Simulation summary

monoclinic Pt2Ni5 (space group C2/m), (112)-oriented surface by r2SCAN -> surface energy 1.88 J/m²
orthorhombic Ga2MgSiN4 (space group Pmn21) by DD-r2SCANH with spin-orbit coupling -> excess of the least direct gap over the band gap by DD-r2SCANH 0.08 eV
monoclinic V2CrCsO7 (space group P2/c) by HSE06 -> calculated least direct gap 3.18 eV, calculated band gap with spin-orbit coupling 3.07 eV
cementite-type Pd3P, (121)-oriented surface by r2SCAN (remark: perhaps lowered by a distortion) -> surface energy 1.30 J/m²